compound; space group; system; functional; remark; result
Nb7BaO9; P4/mmm; Bi-for-Nb substitution (site 3 of 3), 1 out of 14; r2SCAN-L; -; D(E) averaged from about 0.4 eV below to about 0.4 eV above EF 0.281 states/eV per atom
Ge3Se2Te; P3m1; P-for-Se substitution (site 2 of 2), 1 out of 8; r2SCAN+rVV10; -; substitutional energy 0.89 eV
Sc2Fe2CSn2; C2/m; -; PBEsol; -; "D(E) averaged from about 0.2 eV below to about 0.2 eV above EF 0.697 states/eV per atom; spin polarisation near the Fermi level 2.40 %; Voigt–Reuss–Hill shear modulus 44.70 GPa; Young's modulus (Voigt–Reuss–Hill average) 117.7 GPa; maximum site-projected spin moment 0.874 μB; Poisson's ratio from the Hill-averaged bulk and shear moduli 0.316"
In2GeTe6; C2/c; -; vdW-DF2; -; hole conductivity effective mass (directional harmonic mean) 0.743 mₑ
NiTa2O6; P42/mnm; Mn substituting for Ta, 1 in 8; PBEsol; -; maximum site-projected spin moment 2.469 μB
MnCaF6; Fm-3m; Sb-for-Ca substitution, 1 out of 4; HSE06; -; "calculated largest energy gap near the Fermi level 4.481 eV; calculated E_gap (HOMO-LUMO) 4.481 eV; cell spin magnetic moment 15 μB; maximum site-projected spin moment 3.764 μB"
Ir5Ru4V4; I4/m; -; PBEsol; -; "lattice parameter a 9.655 Å; c-axis lattice parameter 3.770 Å; density 14.83 g/cm^3; avg. NN distance rNN 2.624 Å; shortest interatomic distance 2.615 Å"
In3Cu2Co2Sb3; P3m1; -; HSE06; doubtful: it includes the strain energy of another functional's geometry; formation energy from the elements 0.08 eV/atom
CsO4Br; I4_1/amd; -; r2SCAN; -; calculated direct band gap 4.226 eV
Zr4Au4AlGa3; P-43m; -; HSE06; -; calculated energy gap 0.94 eV
Sr3Pd7In2; R-3m; -; PBEsol; -; D(E) averaged from about 0.4 eV below to about 0.4 eV above EF 0.429 states/eV per atom
Al3Fe2Mn; P4/mmm; -; PET-OMat-S (machine-learned potential); -; "Voigt–Reuss–Hill shear modulus 81.38 GPa; Young's modulus (Voigt–Reuss–Hill average) 207.8 GPa; elastic stiffness coefficient c11 224.3 GPa; elastic stiffness coefficient c12 111.8 GPa; elastic stiffness coefficient c13 133.9 GPa; elastic stiffness coefficient c33 190.3 GPa"
Sr3TiRuO7; I4mm; neutral Sr vacancy (site 1 of 3), 48-atom cell; PBEsol; doubtful; "D(E) averaged from about 0.4 eV below to about 0.4 eV above EF 0.288 states/eV per atom; maximum site-projected spin moment 0.923 μB"
AlGa2B2As5 (010); Cm; t_film = 7.4 Å; HSE06; -; calculated energy gap 1.49 eV
D022 VPt3; I4/mmm; Cr substituting for V, 1 in 9; PET-OMat-S (machine-learned potential); -; substitutional energy 0.91 eV
Pb3SSe2; C2/c; neutral Se interstitial, 36-atom cell, from the pure elements; PBEsol; -; E_form 1.59 eV
SrY3Zn4; P4/mmm; Zr substituting for Sr, 1 in 4; HSE06; -; D(E) averaged from about 0.4 eV below to about 0.4 eV above EF 0.606 states/eV per atom
NiSrK2N6O12; Fm-3; neutral K monovacancy, 44-atom host supercell; DD-RSH-CAM; doubtful: the k-mesh, or the interpolation on it, may be too coarse; calculated E_gap (HOMO-LUMO) 0.769 eV
TiZr7O4; P3m1; -; PBEsol; -; formation energy from the elements -1.85 eV/atom
La2Ca3; R-3m; -; r2SCAN+SOC; -; D(E) averaged from about 0.4 eV below to about 0.4 eV above EF 1.271 states/eV per atom
Hf2AsP (11-20); P6_3/mmc; t_film = 9.2 Å; LDA; -; D(E) averaged from about 0.2 eV below to about 0.2 eV above EF 0.472 states/eV per atom
SnCu3 (311); Pm-3m; t_film = 10.3 Å; HSE06; -; D(E) averaged from about 0.2 eV below to about 0.2 eV above EF 0.260 states/eV per atom
Hf2PtS3Se3; -; sheet; PBEsol; -; ionisation energy 5.55 eV
Cd3Mg2SeTe4 (11-20); R3m; t_film = 4.5 Å; HSE12; -; ionisation energy 6.35 eV
Ga2S3; I4_1md; Co-for-Ga substitution, 1 out of 16; r2SCAN; -; substitutional energy 2.02 eV
Pt2PdNi6; P42/mnm; -; r2SCAN; -; "D(E) averaged from about 0.4 eV below to about 0.4 eV above EF 1.042 states/eV per atom; spin polarisation near the Fermi level -69.38 %; maximum site-projected spin moment 0.901 μB"
CdZn3Se2Te2; R3m; (11-20) surface, 6.3 Å film; HISS; doubtful: it includes the strain energy of another functional's geometry; γ_surf 0.35 J m-2
IrW3Ta4; Pmmm; -; optB88-vdW; -; D(E) averaged from about 0.4 eV below to about 0.4 eV above EF 0.539 states/eV per atom
InCuMg4 (010); C2/c; t_film = 12.4 Å; PBEsol; -; work function Φ 3.80 eV
TiCu2Al; Fm-3m; Re substituting for Cu, 12.5% Re; HSE06; -; D(E) averaged from about 0.4 eV below to about 0.4 eV above EF 0.330 states/eV per atom
Mn5Si3-type Nb5Si3; -; In-for-Si substitution, 1 out of 12; PBEsol; -; substitutional energy 2.41 eV
tetragonal AlPt3; P4/mbm; Ga-for-Al substitution, 1 out of 8; r2SCAN+SOC; doubtful: it includes the strain energy of another functional's geometry; substitutional energy 1.02 eV